Computed values

When tricarbonyl(cycloheptatriene)molybdenum adsorbed on a full inhibitor layer of (dimethylamino)trimethylsilane (bound by SiMe3(NMe2) + H* → SiC3H9* + C2H7N; 2.8 per nm²), less one molecule per cell, on amorphous SiO2 film surface with an areal OH density of 4.1/nm² (1.45 nm² supercell) is calculated with r2SCAN+rVV10 (remark: one patch of a glass that a learned potential made; the slab has a lower form), the shortest distance from the molecule's O to an inhibitor's H is 2.53 Å, the height of the precursor's Mo above the undisturbed layer's top heavy atom is 1.3 Å and the net Bader charge of the adsorbed molecule is -0.01 e. We ran PBEsol ΔSCF on r2SCAN+rVV10 geometries on a surface Zn atom (bonded to 3 O, and to Cl of the adsorbate; 0.6 Å below the adsorbate-free surface's top heavy atom) beside intact adsorbed ZnCl2 on am-InGaZnO4 with a surface OH concentration of 6.9 per nm² (adsorption density 0.86 nm⁻²) (remark: its lab check passed, but had no case like this; one small patch, and a learned potential made the glass; the surface is metastable, as it has a lower form; a bond of the surface opens) and found that its core-level Zn 2p3/2 binding-energy shift (relative to the substrate's own line) is 0.66 eV. When an O atom (bonded to 1 In, 1 Ga and 2 Zn at 1.97 to 2.24 Å) in amorphous In-Ga-Zn oxide (In:Ga:Zn = 3:1:2) (defect-free, quenched sample 5) is calculated with DFT-r2SCAN (remark: such values missed their lab check; a learned potential made the glass), the quadrupole coupling C_Q of ¹⁷O is 2.88 MHz and the field-gradient asymmetry η is 0.51. We ran ωB97M-V/SMD//B3LYP-D4 on the intermediate in the aqueous oxidation of the Si-Si bond of Si(SiH3)F2-SiH3 (a cluster model of silicon) by H2O2 with HF (3 further explicit waters, etchant at 1 mol/L, its parts already together, multistep oxidation; at this point: adduct) and found that its Si-Si Wiberg bond order (bond to the leaving group) is 0.90, its intrinsic atomic orbital charge on the central Si is 1.15 e, its intrinsic atomic orbital charge on the leaving Si is 0.32 e and its Si-O Wiberg bond order (new bond) is 0.43. When substitutional Pt on the N site (Pt_N) in freestanding monolayer h-BN is calculated with r2SCAN+rVV10 (remark: depends on the cell's size; a lower bound, as the guest's own compounds aren't counted; not checked against measurements), the formation energy when neutral (B-rich, with Pt from fcc Pt) is 3.94 eV and the formation energy when neutral (N-rich, with Pt from fcc Pt) is 6.63 eV. We ran rev-vdW-DF2 on HN(CH3)2 on Mo(110) (remark: this method missed its lab check on binding energies) and found that its harmonic free energy of adsorption at 10 Pa (200 °C) is -0.03 eV, its harmonic free energy of adsorption at 10 Pa (300 °C) is 0.22 eV and its harmonic free energy of adsorption at 10 Pa (400 °C) is 0.47 eV. We ran scalar-relativistic r2SCAN on a two-atom system of uncharged Rb and Ta in free space (spin treatment: unrestricted, state: lowest found) and found that its net number of unpaired spins (0.8 Å apart) is 2, its net number of unpaired spins (0.9 Å apart) is 2, its net number of unpaired spins (1 Å apart) is 2, its net number of unpaired spins (1.1 Å apart) is 0.00, its net number of unpaired spins (1.2 Å apart) is 0.00 and its net number of unpaired spins (1.3 Å apart) is 4. When InMe3 adsorbed on 4H-SiC(0001), with one OH on each top Si atom (coverage 1.02 per nm², intact) is calculated with r2SCAN+rVV10 (remark: an idealized termination), the net Bader charge on the adsorbate is 0.01 e and the vacuum level shift on adsorption is 0.29 eV. We ran rev-vdW-DF2//r2SCAN+rVV10 on MeCHO adsorbed on bare monoclinic WO3(001) (coverage 0.92 per nm², intact) and found that its adsorption energy (negative if bound) is -1.10 eV. When the conversion of adsorbed CCHO and adsorbed oxygen into adsorbed CCO and adsorbed OH on Ru(10-15) is calculated with harmonic transition-state theory on RPBE//rev-vdW-DF2, the log10 of the forward rate constant in s⁻¹ (200 °C, per site at unit coverages) is -8.7, the log10 of the forward rate constant in s⁻¹ (300 °C, per site at unit coverages) is -4.9, the log10 of the forward rate constant in s⁻¹ (400 °C, per site at unit coverages) is -2.1 and the log10 of the backward rate constant in s⁻¹ (300 °C, per site at unit coverages) is -2.9. We ran scalar-relativistic Hartree-Fock on a two-atom system of uncharged Cd and Hf in free space (lowest electronic state found, head-on collision, vs. center-of-mass energy) (remark: not checked against measurements; lacks spin-orbit coupling, which matters here) and found that its distance of closest approach (at 1 eV) is 2.640 Å, its distance of closest approach (at 3 eV) is 2.247 Å, its distance of closest approach (at 10 eV) is 1.858 Å, its distance of closest approach (at 30 eV) is 1.532 Å and its distance of closest approach (at 100 eV) is 1.218 Å. We ran CCSD(T)//ωB97X-D3(BJ) on vapor-phase H3PO3 splitting into neutral HOPHO and OH fragments (parent molecule: phosphonic acid) (remark: not checked against measurements) and found that its bond dissociation energy at 0 K is 5.11 eV. When an isolated pair of neutral N and Ca atoms (lowest electronic state found, spin-unrestricted) is calculated with scalar-relativistic r2SCAN, the net number of unpaired spins (1.5 Å apart) is 1, the net number of unpaired spins (1.6 Å apart) is 1 and the net number of unpaired spins (1.8 Å apart) is 1. When cleavage on the (0001) plane of Si3N4 [P63/m] (β-Si3N4-type structure, cut between atomic planes 1.45 Å apart, with Si and N outermost on both sides) is calculated with DFT-r2SCAN (remark: not checked against measurements), the rigid work of separation (both faces together, unrelaxed) is 7.67 J/m², the peak traction (in rigid separation) is 62.2 GPa, the opening at the peak traction is 0.45 Å and the rigid work of separation per broken bond is 4.00 eV. We ran DFT-r2SCAN on Ni-site S at the [1-10] symmetric tilt Σ3 (111) grain boundary in CsCl-type NiAl (most stable site, solute coverage of 1 atom per 0.57 nm²) and found that its shortest S-Ni distance from the solute is 2.10 Å, its shortest S-Al distance from the solute is 2.45 Å, its Bader charge of the S solute is -1.63 e and its Voronoi volume of the S solute is 13.7 Å³. We ran optB88-vdW//r2SCAN+rVV10 on the reaction Ru(EtCp)2 → C14H17Ru* + H* (by C-H scission, on the surface's metal atoms; Ru(EtCp)2 = bis(ethylcyclopentadienyl)ruthenium) at a full inhibitor layer of isopropanol (bound by iPrOH → C3H7O* + ½ H2; 5.0 per nm²), less one molecule per cell, on TiN(100) (clean surface) (1.78 nm² supercell) (remark: not checked against measurements) and found that its transition-state energy (relative to the separated reactants) is 1.29 eV, its activation barrier (from the adsorbed state) is 2.27 eV, its shift of the transition-state energy by the inhibitor (inhibited less uninhibited surface, each at its best site) is 1.08 eV and its reaction energy (from the separated reactants to the adsorbed products) is 0.33 eV. We ran rev-vdW-DF2 on ring-C6 adsorbed on Co/Si-terminated CoSi(100) (ring-C6: a ring of bare carbon atoms) (remark: the surface itself rearranges) and found that its shortest bond from adsorbate C to surface Si is 1.87 Å, its shortest bond from adsorbate C to surface Co is 1.84 Å and its longest C-C bond length within the adsorbate is 1.46 Å. When the reaction Si-O + HF → Si-F + H-O of one molecule with one Si-O bond in OSG (SiCOH) with one methyl group per three Si atoms (modeled as Si30C10O55H30) (before the reactant molecule is introduced, at a 1.6 Å bond chosen as representative, target Si bound to 4 O, leaving-group O shared by 2 Si with a bridging angle of 164°) is calculated with r2SCAN+rVV10 (remark: the glass is a bond-switching model), the Bader charge of the attacked Si is 3.28 e and the Bader charge of the leaving O is -1.64 e. We ran r2SCAN+rVV10 on the reaction RuO4 → RuO3* + O* at a full inhibitor layer of 1,3-dimethylimidazol-2-ylidene (bound by IMe → C5H7N2* + ½ H2; 3.4 per nm²) on Cu(111) (clean surface) (1.48 nm² supercell) (remark: the inhibitors move aside, over an unknown barrier) and found that its reacting Ru-O distance at the transition state is 2.06 Å, its reacting Ru-Cu distance at the transition state is 2.97 Å and its reacting O-Cu distance at the transition state is 2.05 Å. When an O vacancy in amorphous In-Ga-Zn oxide (In:Ga:Zn = 3:2:1) (mean over samples) is calculated with r2SCAN + transition-state theory (remark: a learned potential made the glass; not checked against measurements), the activation energy of the defect's diffusivity (charge +2, 100 to 400 °C) is 1.20 eV. We ran rev-vdW-DF2 on the reaction hfac* + O* → CF3C(O)CC(CF3)O* + OH* on Ir(111) (hfac: hexafluoroacetylacetonate) and found that its C-H distance in the transition state (breaking bond) is 1.29 Å, its H-O distance in the transition state (forming bond) is 1.36 Å, its magnitude of the transition state's imaginary frequency (rigid slab) is 997 cm-1, its net Bader charge on the adsorbate in the transition state is -1.20 e and its zero-point correction to the forward barrier is -0.12 eV. We ran RPBE//rev-vdW-DF2 on the reaction SiH2* → SiH* + H* on Si-terminated C54-TiSi2(111) (remark: the surface itself rearranges) and found that its activation barrier from the adsorbed reactant is 0.54 eV. When HfSb2 [No. 129] (geometry optimized at the r²SCAN level) is calculated with r2SCAN + spin-orbit coupling, the mean Fermi velocity is 6.59 ×10⁵ m/s. When (Ga, Sc)-codoped Hf0.5Zr0.5O2 in the antipolar Pbca structure (6.25% and 6.25% cation substitution, respectively, with compensating vacancies at 3.12% of O sites) (cell and ions relaxed to zero stress, single Hf14Zr14Ga2Sc2O62 SQS cell) is calculated with r2SCAN+rVV10, the effective coordination number of Sc is 6.0, the mean bond length of Sc is 2.143 Å, the effective coordination number of O is 3.4 and the mean bond length of O is 2.121 Å. When the removal of one surface atom as SnF4(g) on hydroxylated rutile SnO2(110), with 4.7 terminal OH and 4.7 bridging OH per nm², after replacing 4.7 OH per nm² by F (1.29 nm² surface cell) is calculated with rev-vdW-DF2//r2SCAN+rVV10 (remark: not checked against measurements; an upper bound; sensitive to the slab's thickness), the removal energy (at the easiest site found, with any ligands taken from the surface) is 7.57 eV. We ran PBE0-D3(BJ)//ωB97M-V on the gas-phase reaction Sn(iPr-amd)2 + H2O → Sn(OH)(iPr-amd) + HiPr-amd (iPr-amd: N,N'-diisopropylacetamidinato) (remark: not checked against measurements; the saddle lies below the separated products; the reactants first form a complex; the barrier from the reactants' complex may be much higher) and found that its activation enthalpy at 298 K (one step, from separated reactants) is -8.9 kJ/mol. We ran a collision-limit estimate on ωB97M-V//PBE0-D3(BJ) on the gas-phase reaction Li(dmp) → Li + dmp (dmp: 3-dimethylaminopropyl) (remark: not checked against measurements) and found that its log10 of an upper bound on the high-pressure rate constant in s⁻¹ (200 °C) is -9.9, its log10 of an upper bound on the high-pressure rate constant in s⁻¹ (300 °C) is -5.1 and its log10 of an upper bound on the high-pressure rate constant in s⁻¹ (400 °C) is -1.8. We ran RPBE + harmonic transition-state theory on rescaled r2SCAN geometries and vibrations on H hopping between interstitial positions in NbN [No. 187] (over-barrier hopping only, along [001], where transport is fastest, 1 bar H2 atmosphere, treated as an ideal dilute solution without compound formation) (remark: not checked against measurements) and found that its log10 of the permeability in atoms/(m s) (100 °C) is -9.9, its log10 of the permeability in atoms/(m s) (400 °C) is 3.3 and its log10 of the permeability in atoms/(m s) (800 °C) is 9.5. We ran scalar-relativistic Hartree-Fock on a two-atom system of uncharged C and Ga in free space (ΔE = E_pair − ΣE_atom, lowest electronic state identified) (remark: not checked against measurements) and found that its interaction energy (0.125 Å apart) is 8952.0 eV, its interaction energy (0.15 Å apart) is 6462.7 eV, its interaction energy (0.2 Å apart) is 3661.1 eV, its interaction energy (0.25 Å apart) is 2270.8 eV, its interaction energy (0.3 Å apart) is 1518.3 eV and its interaction energy (0.35 Å apart) is 1070.4 eV. We ran r2SCAN + a Boltzmann-Landauer line model on a polycrystalline C11b MoSi2 interconnect line with a 2 nm nonconducting liner (depth-to-width ratio 2, at 295 K, specularity p = 0, grain length equal to conductor width) (remark: not checked against measurements; some of the line model's inputs missed their lab checks; the grain boundaries' resistance may depend on the cell; the grain boundaries' resistance may not be converged) and found that its resistance per length (10 nm wide trench) is 54600 Ω/μm, its resistance per length (15 nm wide trench) is 10700 Ω/μm, its resistance per length (20 nm wide trench) is 3830 Ω/μm and its resistance per length (50 nm wide trench) is 203 Ω/μm. When the ligand transfer F* + Sn(acac)2 → acac* + SnF(acac), which hands acac to the added Al atom (originally bonded to 5 F) on alpha-AlF3 (01-12) slab with one surplus AlF3 formula unit on the surface (1.92 nm² surface cell) is calculated with RPBE//r2SCAN+rVV10 (remark: r2SCAN+rVV10 missed its lab check on barriers; a barrierless path may exist; a lower path may exist), the activation barrier (from the adsorbed state) is 0.33 eV, the transition-state energy (relative to the separated reactants) is 0.91 eV and the reverse barrier (from the adsorbed products) is 1.96 eV. We ran HSE06 ΔSCF on an In atom (bonded to 6 O at 2.05 to 2.38 Å; 5.5 Å into the amorphous InGaZnO4 from the interface) in a stack of a-HfO2/a-InGaZnO4 stack (remark: atoms' shifts narrowly missed their lab check; one small model of the interface) and found that its core-level In 3d binding-energy shift (relative to the mean line inside the amorphous InGaZnO4) is -0.02 eV.